Computed values

formula & case & theory & remark & result \\
\hline
V_O in amorphous In-Ga-O (In:Ga = 3:1 at. ratio) & 180-atom cell, configuration 7 & r2SCAN + transition-state theory & a learned potential made the glass; not checked against measurements & activation energy of the defect's diffusivity (charge +2, 100 to 400 °C) 1.70 eV; log10 of the diffusivity's Arrhenius prefactor in cm²/s (charge +2, 100 to 400 °C) -2.8 \\
P in place of one Ni atom 4.0 Å below the Ni/Si-terminated NiSi(111) surface & axes b < a < c & BEEF-vdW on rescaled rev-vdW-DF2 geometries & the same calculation in rev-vdW-DF2 missed its lab check on pure metals & substitution energy (P taken from gaseous PH3 minus 3/2 H2, Ni returned to ferromagnetic solid Ni) 2.38 eV \\
reaction Ti(cyclo[CCHCHCHCHCH])* → Ti* + cyclo[CCHCHCHCHCH]* on Si-terminated C54-TiSi2(111) & - & harmonic transition-state theory on optB88-vdW//rev-vdW-DF2 & the same calculation in rev-vdW-DF2 missed its lab check on barriers; only an estimate, as no saddle converged & log10 of the forward rate constant in s⁻¹ (200 °C) 3.2; log10 of the forward rate constant in s⁻¹ (300 °C) 5.0; log10 of the forward rate constant in s⁻¹ (400 °C) 6.3; log10 of the backward rate constant in s⁻¹ (300 °C, per site at unit coverages) 12.2 \\
ZrO$_{2}$(-111) (monoclinic phase, bare surface) & reaction Zr(Me2amd)2* + H(Me2amd)(g) → Zr(Me2amd)3* + H* (on O) (Me2amd = N,N'-dimethylacetamidinate) at a top Zr atom (originally bonded to 6 O), 1.33 nm² surface cell & rev-vdW-DF2//r2SCAN+rVV10 & not checked against measurements; a state may be metastable; crowded by its periodic images; the last uptake includes an O atom's return to its site & reaction energy of the ligand's uptake -0.56 eV \\